Simulation summary

## Al(MeCp)(CH3)2 adsorbed on Al-terminated D023-ZrAl3(110)
detailed balance with unit sticking on optB88-vdW//rev-vdW-DF2 results
remark: the same calculation in rev-vdW-DF2 missed its lab check on binding energies; some starts fell apart, so it may be short-lived
log10 of the desorption rate constant in s⁻¹ (200 °C): 3.5
log10 of the desorption rate constant in s⁻¹ (300 °C): 6.3
log10 of the desorption rate constant in s⁻¹ (400 °C): 8.2

## Al(N(CH3)2)F2 adsorbate on NiAl(100) with Al termination
detailed balance with unit sticking on optB88-vdW//rev-vdW-DF2 results
remark: the same calculation in rev-vdW-DF2 missed its lab check on binding energies
log10 of the desorption rate constant in s⁻¹ (200 °C): -14.8
log10 of the desorption rate constant in s⁻¹ (300 °C): -9.1
log10 of the desorption rate constant in s⁻¹ (400 °C): -5.1

## AlCl adsorbed on Al/Cu-terminated θ-CuAl2(101)
detailed balance with unit sticking on RPBE//rev-vdW-DF2 results
remark: the same calculation in rev-vdW-DF2 missed its lab check on binding energies
log10 of the desorption rate constant in s⁻¹ (200 °C): -1.7
log10 of the desorption rate constant in s⁻¹ (300 °C): 1.3
log10 of the desorption rate constant in s⁻¹ (400 °C): 3.3

## Al(CH3)I2 on η2-CuAl(001) with mixed Al/Cu termination (cell axes ordered b < c < a)
detailed balance with unit sticking on optB88-vdW//rev-vdW-DF2 results
remark: the same calculation in rev-vdW-DF2 missed its lab check on binding energies
log10 of the desorption rate constant in s⁻¹ (200 °C): -6.9
log10 of the desorption rate constant in s⁻¹ (300 °C): -2.7
log10 of the desorption rate constant in s⁻¹ (400 °C): 0.3